Calculated properties

crystal  system  theory  remark  dissociation energy at 0 K [eV]
the gas-phase dissociation SeMe(OSiMe3)⁺ → SeMe⁺ + OSiMe3  -  ωB97M-V//ωB97X-D3(BJ)  not checked against measurements  3.90
the gas-phase dissociation Mo(C2Me2)(CO)5⁺ → Mo(CO)5 + MeC≡CMe⁺  C2Me2: 2-butyne  ωB97M-V//ωB97X-D3(BJ)  not checked against measurements  3.38
gas-phase reaction MoF5(NiPr2)⁻ → MoF4(NiPr2) + F⁻  -  ωB97M-V//ωB97X-D3(BJ)  not checked against measurements  3.40
the gas-phase dissociation Pt(CO)2(PMe3)⁺ → Pt(CO)(PMe3) + CO⁺  -  ωB97M-V//ωB97X-D3(BJ)  not checked against measurements  8.22
gas-phase dissociation Hf(SiH3)(NMe2)3⁻ → Hf(NMe2)3⁻ + SiH3  -  ωB97M-V//ωB97X-D3(BJ)  not checked against measurements; the ion is at best metastable; a dipole-bound anion wouldn't show in this basis  2.87
gas-phase dissociation Ru(CO)(tBu-dad)⁺ (rearranged) → Ru(CO)⁺ + tBu-dad  tBu-dad: 1,4-di-tert-butyl-1,4-diazabutadiene  ωB97M-V//ωB97X-D3(BJ)  not checked against measurements; far from the other functionals  4.13
the gas-phase dissociation Te(tBu)Cl⁻ → TeCl + tBu⁻  -  ωB97M-V//ωB97X-D3(BJ)  not checked against measurements  3.68
gas-phase dissociation TeH(NEt2)⁺ → Te(NEt2)⁺ + H  -  ωB97M-V//ωB97X-D3(BJ)  not checked against measurements; a ground state's spin is unsure; spin-contaminated; the ion is at best metastable  2.51
NiPr2 elimination from gaseous TeH(NiPr2)⁺ yielding TeH⁺  -  ωB97M-V//ωB97X-D3(BJ)  not checked against measurements; the ion is at best metastable  3.50
gas-phase dissociation NbCl4(OSiMe3)⁺ → NbCl3(OSiMe3) + Cl⁺  -  ωB97M-V//ωB97X-D3(BJ)  not checked against measurements  6.58
the gas-phase dissociation Ni(CO)3(PMe3)⁻ (in loosely held pieces) → Ni(CO)2(PMe3)⁻ + CO  -  ωB97M-V//ωB97X-D3(BJ)  not checked against measurements; the double hybrid and the other functionals disagree; the ion is at best metastable; a dipole-bound anion wouldn't show in this basis  0.73
the gas-phase dissociation As(NH2)(OtBu)2⁺ → As(NH2)(OtBu) + OtBu⁺ (rearranged)  -  ωB97M-V//ωB97X-D3(BJ)  not checked against measurements  0.95
the gas-phase dissociation YCl2(SMe)⁺ → YCl2 + SMe⁺ (rearranged)  -  ωB97M-V//ωB97X-D3(BJ)  not checked against measurements  2.98
gas-phase dissociation La(NH2)(OiPr)2⁺ → La(OiPr)2⁺ + NH2  -  ωB97M-V//ωB97X-D3(BJ)  not checked against measurements  1.13
gas-phase dissociation VH(vinyl)3⁻ (rearranged) → VH(vinyl)2 + C2H3⁻  -  ωB97M-V//ωB97X-D3(BJ)  not checked against measurements; unsure, as CCSD(T) disagrees  3.47
bond cleavage in isolated LaCl2(NiPr2)⁻ giving LaCl2⁻ + NiPr2  -  ωB97M-V//ωB97X-D3(BJ)  not checked against measurements  3.39